compound, space group, functional, energy of formation [eV/atom], observed
SrLaTe2, R-3m, GGA-PBEsol, -1.6, -
Sc-Rh compound Sc₅Rh, No. 12, GGA-PBEsol, -0.3, -
Ag₂HgSiSe₃S, No. 8, HSE, -0.4, -
Th₂N₂Te, No. 139, r²SCAN, -2.1, -
Ni-In-Sn compound Ni₃InSn₂, No. 191, GGA-PBEsol, -0.3, -
Sn₅Te₆ (tin telluride), No. 12, r²SCAN+rVV10, -0.2, -
CeCdIn, P-3m1, r²SCAN, -0.5, -
MnP-type zirconium monotelluride, -, r²SCAN, -1.0, -
Ti₁₀Ga₃Sb₃ (titanium gallium antimonide), No. 42, GGA-PBEsol, -0.6, -
Ca₃Al₂O₆ (C3A), No. 139, r²SCAN+rVV10, -3.3, Ca3Al2O6 (Pa-3): formation enthalpy -3584.9 kJ/mol (298 K)
Sc2Al3, Fdd2, r²SCAN, -0.5, -
HgTeO₄, No. 15, HSE, -0.7, -
SrY2Si3O10, P-1, r²SCAN, -3.4, -
LiNbO₂ (lithium niobite), No. 194, r²SCANh, -2.6, -
Ti-Co-Al compound Ti₂CoAl₈, No. 123, r²SCAN, -0.4, -
AgNiPd2O6, C2/m, r²SCAN, -0.6, -